Simulation summary

r²SCAN+rVV10 gives an antiparallel bilayer of PtS2 on HfS2 sliding from AbC AcB to AbC BaC stacking (sites lettered from the bottom, anions in capitals, strained to a common lattice) (remark: not checked against measurements) a sliding barrier (out of AbC AcB stacking) of 20.52 meV per unit cell, a sliding barrier per area (out of AbC AcB stacking) of 1.856 meV/Å², a sliding barrier (out of AbC BaC stacking) of 9.87 meV per unit cell and a peak interlayer shear stress (out of AbC AcB stacking) of 404 MPa. r²SCAN on r²SCAN+rVV10 geometries gives a C atom (bonded to O and 2 C, and to O of the surface) of intact adsorbed hexafluoroacetylacetone (enol) on hydroxylated monoclinic ZrO<sub>2</sub>(-111) surface (4.5 bridging OH/nm²) (at a coverage of 0.75/nm²) (remark: at best metastable, as a reacted form is lower; a bond of the surface opens) a Bader charge of C (ground state) of 1.13 e, a Bader charge of C (with the core hole, counting its charge) of -0.01 e and an adsorbate's gain of Bader electrons with the core hole (which overstates the charge transfer) of 0.56. CCSD(T)//ωB97X-D3(BJ) gives gaseous tBuF (name: tert-butyl fluoride) a vertical ionization energy of 11.76 eV and an adiabatic ionization energy of 10.58 eV. RPBE at r²SCAN's lattice gives substitutional carbon on the aluminum site neighboring hydrogen at an interstitial site in α-Al<sub>2</sub>O<sub>3</sub> (charge +2, C1 symmetry, local vibrational mode: the 2nd highest of 6) (remark: its lab check passed, but had no case like this; may depend on the cell's size and k-points) a harmonic wavenumber of 1461 cm-1. B2GP-PLYP-D3(BJ)//ωB97X-D3(BJ) predicts that dissociative electron attachment to gas-phase ZnHI yielding ZnH⁻ + I (remark: not checked against measurements) has a thermochemical threshold energy at 0 K of 2.67 eV. r²SCAN+rVV10 predicts that a free-standing (01-11) film of 6 cation layers cut from hexagonal (P-3m1) La2O3 (indexed on a 3.9 × 3.9 × 6.1 Å cell, 2×1 cell, with 5 HF taken up on each face per 55 Å² cell) (remark: not checked against measurements; sensitive to the arrangement of H; the k-mesh can miss a band edge) has an electron affinity (from the bulk band edge, mean of both faces) of 1.76 eV. PBEsol gives a substitutional phosphorus impurity in Ge (experimental lattice constant, charge state +1, T<sub>d</sub> symmetry) a mean distance from P to 4 Ge neighbours (for the defect's P, 64-site cell, one k-point) of 2.422 Å. rev-vdW-DF2 gives chd adsorbed on Mo/N-terminated β-Mo2N(001) (chd: 1,3-cyclohexadiene) a shortest bond from adsorbate C to surface Mo of 2.23 Å, a shortest bond from adsorbate H to surface Mo of 2.07 Å, a longest C-H bond length within the adsorbate of 1.15 Å and a longest C-C bond length within the adsorbate of 1.54 Å. rev-vdW-DF2 predicts that opening of the adsorbed cyclo[CCCHCHCHCH] ring into CCHCHCHCHC* on Si-terminated Mo<sub>3</sub>Si(110) (remark: not checked against measurements) has a reaction energy (each species adsorbed separately) of 0.32 eV. LAK on r²SCAN geometries predicts that an O atom (bonded to 2 Ga and 2 Zn; to 2 Ga and 1 Zn without the defect; 3.70 Å from the defect) at an O vacancy holding one H (charge -1; as H on metal; the missing O was bonded to 2 Ga and 1 Zn; nearest metals Ga at 1.2 Å, Ga at 1.8 Å, Zn at 2.5 Å, Ga at 3.3 Å and Ga at 3.3 Å) in a-Ga-Zn-O (cation ratio Ga:Zn = 5:1) (remark: such values missed their lab check; a learned potential made the glass; metals trap two of the electrons, and in HSE06 such forms are almost never as stable as charge +1) has a quadrupole coupling C_Q of ¹⁷O of -2.19 MHz. r²SCAN+rVV10 predicts that the etch step (*Si)2(*SiH)SiH + HCl(g) → (*Si)2(*SiH)SiCl + H2(g) (HCl replacing H) on Si(100)-(2×1), with one H on each dimer atom (1.18 nm² cell) (remark: this method missed its lab check on barriers) has an activation barrier (from the adsorbed state) of 1.22 eV, a transition-state energy (relative to the separated reactants) of 1.06 eV, a reverse barrier (from the adsorbed products) of 1.94 eV and an overall barrier (largest rise from any state to a later one, desorption included) of 1.22 eV. r²SCAN+rVV10 predicts that H2 adsorbed on β-Si3N4(0001) with 6.0 OH and 6.0 NH per nm², carrying the product of O-H* + Ru(tmm)(CO)3 → O-Ru(CO)3(tmm·H)* (1.50 nm² supercell) (remark: not checked against measurements; the slab has a lower form) has a molecular adsorption energy (negative if bound) of -0.08 eV.